compound; symmetry; method; mixing enthalpy with respect to C2/m In₂Hf₂O₇ and C2/m In₂Si₂O₇ [meV atom⁻¹]
In₂HfSiO₇; Cm; vdW-DF2; 0.132